Calculated properties

## hafnium zirconate (HfZrO₄) in Pc, No. 7, Al–vacancy complex (Al_Hf–v_O), polar orthorhombic phase, Hf and Zr in alternate (001) planes, charge 0, spin 1/2, on the O site with 2 Hf and 2 Zr at a mean 2.19 Å, about C1 symmetry, nucleus: Zr with 6 O at 2.04 to 2.28 Å, 3.45 Å from the atom with the most spin
HSE06 results
remark: hardly checked against measurements for such a metal; much of the isotropic part may be the PAW potential's error; the isotropic part is numerically unsure by about 3 MHz; the orbital term is left out, and may be large; the isotropic part lacks core polarization
principal ⁹¹Zr hyperfine value (smallest in size): -0.20 MHz
principal ⁹¹Zr hyperfine value (middle in size): 4.51 MHz
principal ⁹¹Zr hyperfine value (largest in size): -22.4 MHz

## breakdown of TiH(NH₂)Cl already adsorbed on N/Ti-terminated TiN(100) into TiHCl* and NH₂*
RPBE//rev-vdW-DF2 results
activation barrier from the adsorbed reactant: 1.56 eV

## tetragonal strontium titanium oxide, vacancy–vacancy complex (v_O–v_Sr), charge +1, spin 1/2, on the O site with 4 Sr and 2 Ti at a mean 2.49 Å, about C1 symmetry, nucleus: Ti with 5 O at 1.76 to 1.93 Å, 1.93 Å from the atom with the most spin
HSE06 results
remark: this charge is never the stable one; some of the distortion may be the host's own
principal ⁴⁷Ti hyperfine value (smallest in size): 5.55 MHz
principal ⁴⁷Ti hyperfine value (middle in size): 5.83 MHz
principal ⁴⁷Ti hyperfine value (largest in size): 5.97 MHz
core-polarization part of the isotropic ⁴⁷Ti hyperfine coupling: -2.08 MHz

## aluminium nitride (AlN), Co substituting for Al (Co_Al), charge -1, 3 unpaired electrons, no free-carrier scattering, 1e20 defects/cm³
HSE06 (partly with r²SCAN force constants) + T-matrix and Boltzmann transport results
remark: the same calculation in r2SCAN missed its lab check on dopants that give free carriers; the defect's scattering is probably a little low; leaves out scattering by the defect's spin or reorientation
mean phonon-defect scattering rate from the force-constant change alone (2 THz): 0.13 ns⁻¹
mean phonon-defect scattering rate from the force-constant change alone (3 THz): 0.69 ns⁻¹
mean phonon-defect scattering rate from the force-constant change alone (4 THz): 2.4 ns⁻¹
mean phonon-defect scattering rate from the force-constant change alone (6 THz): 34 ns⁻¹
mean phonon-defect scattering rate from the force-constant change alone (8 THz): 68 ns⁻¹
mean phonon-defect scattering rate from the force-constant change alone (12 THz): 54 ns⁻¹

## NiBa₂Si₃ in P6̄2m, No. 189, r2SCAN structure
r²SCAN + Boltzmann transport with a constant mean free path results
remark: not checked against measurements
transverse orbital magnetoresistance Δρ/ρ (averaged over three axes, with field times mean free path at 100 T nm): 2.6 %
transverse orbital magnetoresistance Δρ/ρ (averaged over three axes, with field times mean free path at 1000 T nm): 99 %
longitudinal orbital magnetoresistance Δρ/ρ (averaged over three axes, with field times mean free path at 100 T nm): 1.1 %
longitudinal orbital magnetoresistance Δρ/ρ (averaged over three axes, with field times mean free path at 1000 T nm): 29 %

## InLi in Fd3̄m, No. 227, r2SCAN structure
LAK results
remark: the lattice has imaginary phonons at 295 K in one or more functionals
mean Fermi velocity: 7.71 ×10⁵ m/s

## a-Al₂O₃ slab with 7.2 surface OH per nm², acetone adsorbed, 1.11 nm² cell
transition-state theory on ωB97M-V//r²SCAN+rVV10 results
remark: not checked against measurements; includes a surface proton's move; one patch of a glass that a learned potential made; the slab has a lower form
Arrhenius activation energy of molecular desorption (250 °C): 1.02 eV
log10 of the rate constant of molecular desorption in s⁻¹ (150 °C): 5.7
log10 of the rate constant of molecular desorption in s⁻¹ (250 °C): 8.1
log10 of the rate constant of molecular desorption in s⁻¹ (350 °C): 9.7
log10 of the rate constant of molecular desorption in s⁻¹ (450 °C): 10.8

## aminated monoclinic HfO₂(001) slab with 3.8 NH₂ and 3.8 OH per nm², both in bridge sites, surface Hf atom (bonded to 6 O, and to O of the adsorbate; 1.6 Å below the adsorbate-free surface's top heavy atom) beside reacted acetic acid (split into C2H3O2 (on Hf) and H (on N)), coverage 0.95 per nm²
HSE06 ΔSCF on r²SCAN+rVV10 geometries results
remark: its lab check passed, but had no case like this; the surface is metastable, as it has a lower form; its calibration, in a metal, may not carry over; other products may be lower; less sure for a transition metal in a compound
core-level Hf 4f7/2 binding energy (from the vacuum level of the adsorbate-free surface, calibrated to one measured line): 20.94 eV

## MoO₂Cl₂ + SiCl₃ → MoO₂Cl + SiCl₄ (abstraction, gas phase)
transition-state theory with Eckart tunneling on ωB97M-V//ωB97X-D3(BJ) results
remark: not checked against measurements; overstated, as the saddle lies below the reactants
log10 of the reaction probability per collision (100 °C, high-pressure limit): -5.1
log10 of the reaction probability per collision (200 °C, high-pressure limit): -5.3
log10 of the reaction probability per collision (300 °C, high-pressure limit): -5.4
log10 of the reaction probability per collision (400 °C, high-pressure limit): -5.5

## amorphous multicomponent oxide with In, Ga and Zn cations in a mole ratio of 2:1:2, O atom (bonded to 1 In and 3 Zn; 2.68 Å from the defect) at interstitial H (charge -1; as a hydroxyl; nearest metals Zn at 2.3 Å, Zn at 2.4 Å, In at 2.5 Å, In at 2.7 Å and In at 3.3 Å)
LAK on r²SCAN geometries results
remark: such values missed their lab check; a learned potential made the glass; metals trap two of the electrons, and in HSE06 such forms are almost never as stable as charge +1; includes a lasting rearrangement of the glass
quadrupole coupling C_Q of ¹⁷O: 3.40 MHz

## one added water molecule (whole or as two hydroxyls) in amorphous In-Ga-Zn oxide (In:Ga:Zn = 2:1:3), mean over sites beside voids
r2SCAN results
remark: a learned potential made the glass; not checked against measurements, and a related check on crystals missed
energy as two hydroxyls less that as the whole molecule: -0.79 eV

## gaseous YCl3(PH3), name: trichloro(phosphine)yttrium
ωB97X-D3(BJ) results
zero-point energy: 0.823 eV
lowest harmonic wavenumber: 34 cm-1
highest harmonic wavenumber: 2536 cm-1

## H-transfer step from adsorbed BH₂Cl to the Rh(211) surface, BH₂Cl* → BHCl* + H*
optB88-vdW//rev-vdW-DF2 results
remark: the same calculation in rev-vdW-DF2 missed its lab check
activation barrier from the adsorbed reactant: 0.06 eV
energy of the transition state relative to the gas-phase reactant: -2.27 eV

## bare Ru(0001), reaction [C4H9S]* + HfI4 → I* + [C4H9S]HfI3 at a full inhibitor layer of butanethiol (bound by BuSH → C4H9S* + ½ H2; 5.7 per nm²), less one molecule per cell,, 1.57 nm² cell, gas at 10 Pa
transition-state theory on rev-vdW-DF2//r²SCAN+rVV10 results
remark: not checked against measurements; a lower path may exist; from a constrained structure, not a true saddle; the top may be a constrained point on the way into the layer; with estimated vibrations
Arrhenius activation energy of the reaction from the adsorbed state (250 °C): 1.92 eV
log10 of the rate constant of the reaction from the adsorbed state in s⁻¹ (250 °C): -5.7
log10 of the reaction probability per collision (250 °C): -18.4

## appearance of Br⁺ from gaseous GaFBr₂ under electron impact (co-products: GaFBr + 2 e⁻)
r²SCAN-D4//ωB97X-D3(BJ) results
remark: not checked against measurements
thermochemical threshold energy at 0 K: 15.32 eV

## elemental silver (Ag), vanadium at a substitutional site
r2SCAN results
remark: the same calculation in PBEsol missed its lab check
relaxation volume: -0.8 Å³
slope of the formation energy with tensile biaxial strain in the (111) plane: 6 meV/%
slope of the formation energy with tensile strain under uniaxial stress along [100]: 1 meV/%